Calculated properties

| Crystal | Symmetry | System | Functional | Remark | Result |
|---|---|---|---|---|---|
| hexagonal BN | - | [1-100] axis strained uniaxially by +0.75% | LDA | - | energy relative to the unstrained structure 1.305 meV atom⁻¹; longitudinal stress in uniaxial tension (+) or compression (−) 6.363 GPa |
| CsNO3 | Pmmn | +2% isotropic strain within the (100) plane | r2SCAN+D3(BJ) | - | energy relative to the unstrained structure 2.226 meV atom⁻¹; average of the two in-plane principal stresses (tension taken as positive) 0.972 GPa |
| AlB2P2As | I-4m2 | (001) plane strained biaxially by +2%, remaining dimensions unchanged | AM05 | - | energy relative to the unstrained structure 10.10 meV atom⁻¹; average of the two in-plane principal stresses (tension taken as positive) 5.180 GPa |
| ordered Ge0.25Si0.75 | P-4m2 | [100] axis strained uniaxially by +1.6% | GFN1-xTB (tight binding) | - | energy relative to the unstrained structure 1.995 meV atom⁻¹; longitudinal stress in uniaxial tension (+) or compression (−) 1.756 GPa |
| monoclinic ZnWO4 | - | uniaxial strain ∥ [010]: +2%, transverse dimensions constant | LDA | - | energy relative to the unstrained structure 2.847 meV atom⁻¹; longitudinal stress in uniaxial tension (+) or compression (−) 4.574 GPa |
| Rb4HClBr2 | P2/m | -1% uniaxial strain along [001] | r²SCAN | - | energy relative to the unstrained structure 0.172 meV atom⁻¹; longitudinal stress in uniaxial tension (+) or compression (−) -0.147 GPa |
| BeZn4S3Te2 | R3m | +2% biaxial strain in the (10-10) plane | GGA-PBEsol | - | energy relative to the unstrained structure 6.272 meV atom⁻¹; average of the two in-plane principal stresses (tension taken as positive) 2.293 GPa |
| LaAgCdSb2 | P3m1 | applied [11-20]–[1-100] shear of +1.5% | SevenNet-0 (machine-learned potential) | - | energy relative to the unstrained structure 0.311 meV atom⁻¹; tangential stress 0.232 GPa |
| rock-salt PbTe | Fm-3m | +2.25% uniaxial strain along [110], other dimensions held | r²SCAN | - | energy relative to the unstrained structure 3.957 meV atom⁻¹; longitudinal stress in uniaxial tension (+) or compression (−) 1.583 GPa |
| CdZn2S3 | I-4m2 | -1.5% isotropic strain within the (001) plane | Stillinger-Weber (force field) | - | energy relative to the unstrained structure 3.504 meV atom⁻¹; average of the two in-plane principal stresses (tension taken as positive) -1.717 GPa |
| Ti6Ga2C | P4/mmm | +1% uniaxial strain along [001] | PET-MAD-S 1.6 (machine-learned potential) | - | energy relative to the unstrained structure 0.380 meV atom⁻¹; longitudinal stress in uniaxial tension (+) or compression (−) 0.832 GPa |
| Na2CsNbO4 | I-42m | -3% biaxial strain in the (001) plane | r²SCAN | - | energy relative to the unstrained structure 9.617 meV atom⁻¹; average of the two in-plane principal stresses (tension taken as positive) -2.867 GPa |
| Sc2TeS | P63/mmc | -2.4% biaxial strain in the (0001) plane | MACE-MPA-0 (machine-learned potential) | - | energy relative to the unstrained structure 11.16 meV atom⁻¹; average of the two in-plane principal stresses (tension taken as positive) -3.696 GPa |
| ordered Sn0.125Ge0.625Si0.25 | Cmm2 | +1.5% isotropic strain within the (001) plane | PET-OMat-S (machine-learned potential) | - | energy relative to the unstrained structure 3.692 meV atom⁻¹; average of the two in-plane principal stresses (tension taken as positive) 1.536 GPa |
| InGaBP3 | P6_3mc | (0001) plane strained biaxially by -3%, remaining dimensions unchanged | r2SCAN+rVV10 | - | energy relative to the unstrained structure 23.00 meV atom⁻¹; average of the two in-plane principal stresses (tension taken as positive) -6.941 GPa |
| Au2AsPO8 | C2 | +2.4% uniaxial strain along [010] | SCAN+rVV10 | doubtful: it relaxed to a cell whose proportions differ from the given one's by over 8% | energy relative to the unstrained structure -0.003 meV atom⁻¹; longitudinal stress in uniaxial tension (+) or compression (−) 0.155 GPa |
| ordered HgIn0.5Al0.5I2 | P1 | +0.75% isotropic strain within the (001) plane | GGA-PBEsol | - | energy relative to the unstrained structure 0.348 meV atom⁻¹; average of the two in-plane principal stresses (tension taken as positive) 0.201 GPa |
| MgPb3SnS5 | R3m | [0001] axis strained uniaxially by -3.6% | LDA | - | energy relative to the unstrained structure 6.090 meV atom⁻¹; longitudinal stress in uniaxial tension (+) or compression (−) -2.305 GPa |
| Lu2BiAsO8 | C2 | (001) plane strained biaxially by +2.4%, remaining dimensions unchanged | GGA-PBEsol | - | energy relative to the unstrained structure 13.55 meV atom⁻¹; average of the two in-plane principal stresses (tension taken as positive) 7.056 GPa |
| ZrNbSn | I4/mmm | +3% biaxial strain in the (110) plane | MACE-MPA-0 (machine-learned potential) | - | energy relative to the unstrained structure 37.18 meV atom⁻¹; average of the two in-plane principal stresses (tension taken as positive) 8.661 GPa |
| ordered Mg0.25Cd0.25Zn0.5O | Cmmm | applied [010]–[001] shear of +2.25% | vdW-DF2 | - | energy relative to the unstrained structure -0.133 meV atom⁻¹; tangential stress 0.349 GPa |
| TiMnRhGe | F-43m | +1.6% biaxial strain in the (001) plane, other dimensions held | LDA | - | energy relative to the unstrained structure 10.81 meV atom⁻¹; average of the two in-plane principal stresses (tension taken as positive) 8.300 GPa |
| RbSc2Cl7 | Cmmm | -1.5% isotropic strain within the (001) plane | r2SCAN+D3(BJ) | - | energy relative to the unstrained structure 4.062 meV atom⁻¹; average of the two in-plane principal stresses (tension taken as positive) -1.726 GPa |
| karelianite (V2O3) | - | +1% isotropic strain within the (11-20) plane | PET-OMat-S (machine-learned potential) | doubtful: it relaxed to a cell whose proportions differ from the given one's by over 8% | energy relative to the unstrained structure 1.695 meV atom⁻¹; average of the two in-plane principal stresses (tension taken as positive) 2.518 GPa |